HSE06+D3(BJ)//r2SCAN+rVV10 gives Au4 on S-deficient monolayer MoS2 (freestanding, one S vacancy per 16 top S sites) (most stable structure located, not reacted with the substrate) (remark: the same calculation in r2SCAN+rVV10 missed its lab check; each separated part has a vacancy of its own) an E_b = [n E_adatom/slab − E_cluster/slab − (n − 1) E_slab]/n of -0.82 eV and a ΔE of fission into supported clusters of size 2 and 2 of -0.62 eV. r2SCAN+rVV10//rev-vdW-DF2 gives CH2C(C)CH adsorbed on the Ru(0001) surface (remark: the same calculation in rev-vdW-DF2 missed its lab check) a formation energy referenced to gas-phase CH4 and H2 of 4.31 eV. r2SCAN+rVV10 predicts that a free-standing (111) film of 2 cation layers cut from polar orthorhombic (Pca21) ZrO2 (polar axis c, with 4 H2O taken up on each face per 46 Å² cell) (remark: not checked against measurements) has a bulk-referenced out-of-plane strain between cation planes 1 and 2 (labeled from the face with positive bound polarization charge) of 1.2 %. binary-encounter-Bethe (BEB) theory on Hartree-Fock orbitals with an ωB97M-V threshold gives gaseous PCl2(OSiMe3) (name: dichloro(trimethylsiloxy)phosphine) (remark: not checked against measurements) a total electron-impact ionization cross section Q_ion(70 eV) of 21.4 Å², a total electron-impact ionization cross section Q_ion(100 eV) of 20.8 Å², a total electron-impact ionization cross section Q_ion(200 eV) of 16.3 Å², a total electron-impact ionization cross section Q_ion(500 eV) of 9.50 Å² and a total electron-impact ionization cross section Q_ion(1000 eV) of 5.73 Å². r2SCAN + T-matrix and Boltzmann transport predicts that a vacant O lattice site in beta-gallium oxide (threefold-coordinated O site with two octahedral Ga neighbors, charge state +2, free-carrier scattering neglected, defect concentration 1×10²⁰ cm⁻³, directionally averaged) (remark: this method missed its lab check on dopants that give free carriers; the defect's scattering is probably a little low; a lower structure may have been missed; this charge state may not be the stable one) has a k_L (T = 300 K, boundary scattering length 20 nm) of 4.82 W m-1 K-1, a k_L (T = 300 K, boundary scattering length 100 nm) of 7.08 W m-1 K-1 and a k_L (T = 300 K, boundary scattering length 1000 nm) of 10.2 W m-1 K-1. r2SCAN+rVV10 gives the etch step (*Ge)SiF3 + *Ge-F → *Ge + *Ge + SiF4(g) (SiF4 leaving, with a neighbour's F; once the site has reacted with 2 F2) on Si0.5Ge0.5(100)-(2×1) with its dimer atoms each bearing one F (reactant-state bonds at one Si centre: r(Si–F) = 1.56/1.59/1.59 Å, r(Si–Ge) = 2.36 Å, cell area = 1.22 nm²) (remark: not checked against measurements; one random arrangement of the alloy) an energy change of the surface reaction up to the adsorbed products, without desorption of -0.72 eV. r2SCAN gives interstitial Ca in InGaZnO4 in P2/m (with its cations ordered, in the lowest form on its migration path) (remark: a rival form or path lies close; not checked against measurements) a defect relaxation volume in charge state +2 at E_F = E_VBM of 28.9 Å³ and a trace of the relaxation volume tensor for q = +2, E_F at the CBM of 35.3 Å³. rev-vdW-DF2 gives BuPO3H2 adsorbed on TiN(111), with a full layer of NH in the places of the next N (not dissociated, surface concentration 0.68E14 cm-2) (remark: not checked against measurements; an idealized termination) an adsorption energy, defined as E(adsorbate/surface) − E(surface) − E(free adsorbate) of -0.83 eV. harmonic transition-state theory on optB88-vdW//rev-vdW-DF2 gives the surface reaction HCl_ad → Cl_ad + H_ad on Mo(110) in the presence of 8.0 preadsorbed N per nm² (1.12 nm² surface supercell) (remark: the same calculation in rev-vdW-DF2 missed its lab check on clean surfaces' barriers) a log10 of the reverse rate constant in s⁻¹ at 300 °C, per site at unit coverages of -0.4. r2SCAN+rVV10 gives one Ir adatom on free-standing monolayer 1H-MoS2 with three vacant S columns around one ring (remark: this method missed its lab check; may not be converged) an energy at the penetration transition state, referenced to the free atom of -6.43 eV, an energy relative to bulk Ir at the transition state for passing through of 1.16 eV and an energy of the penetration transition state referenced to the adatom on the pristine sheet of -3.23 eV. LDA gives Y-doped layered hexagonal GaN (16.7% of cation sites, layers held flat) (epitaxially strained to the (0001) plane of the wurtzite phase at -2% biaxial strain, single Ga40Y8N48 SQS) (remark: not checked against measurements) an energy referenced to the wurtzite film of 527.0 meV per formula unit. HSE06-D3(BJ)//r2SCAN+rVV10 gives the reaction O-H* + SiHCl3 → O-SiHCl2* + HCl on amorphous Al2O3 with 7.2 OH per nm² (1.11 nm² cell) (remark: not checked against measurements; one patch of a glass that a learned potential made; other bonds change too; the slab has a lower form) an energy of the adsorbed products relative to the separated reactants of -1.54 eV, an energy of the separated products relative to the separated reactants of -1.10 eV and a byproduct desorption energy, E_des of 0.44 eV. TASK predicts that a Ga vacancy near the interface of Al2O3 on GaN(0001) (6.1 Å deep in GaN from interface 1, the Ga-polar (0001) face of GaN in contact with Al2O3, 4-fold N coordinated) (remark: one site in one model; a metastable level in HSE06; the defect moves or rebonds away from this site; not converged with the cell's size; the same calculation in HSE06 missed its lab check) has a +3/0 CTL relative to the GaN VBM of 0.20 eV. r2SCAN+rVV10 gives charge-compensated Co-doped HfO2, space group Pbcn (No. 60), 3.12% cation-site doping, 1.56% of O sites vacant (unstressed, disorder represented by a single Hf31CoO63 quasirandom cell) a mean Bader charge on Co atoms of 1.36 e, a mean Bader charge on Hf atoms of 2.73 e and a mean Bader charge on O atoms of -1.37 e. PBEsol on HSE06 geometries predicts that Al on Si's site next to N on O's site in α-quartz SiO2 in P3221 (charge 0, spin 1, about C1 symmetry) (remark: such values missed their lab check; not corrected for spin contamination; values under 150 MHz may be the supercell's) has a spin-spin dipolar zero-field splitting parameter D of 40908 MHz and an absolute value of the rhombic ZFS parameter E (spin-spin part) of 27 MHz. r2SCAN gives an O atom (neighbours Ga at 1.84 Å (which has 3 O), Zn at 1.95 Å (4 O), Zn at 1.96 Å (4 O); 2.88 Å from the defect) at an O vacancy (charge +1; the missing O was bonded to 1 Ga and 2 Zn; nearest metals Ga at 1.8 Å, Zn at 2.0 Å, Zn at 2.7 Å, Zn at 2.8 Å and Zn at 2.8 Å) in a-GaZnO (Ga:Zn = 1:5) (remark: not checked against measurements; a learned potential made the glass; this form is never the stable one in HSE06) a ¹⁷O isotropic hyperfine coupling constant of -41.2 MHz, a principal ¹⁷O HFCC (smallest in magnitude) of -27.7 MHz, an intermediate-magnitude principal value of the ¹⁷O hyperfine tensor of -28.0 MHz and a largest-magnitude principal component of the oxygen-17 hyperfine interaction of -68.0 MHz.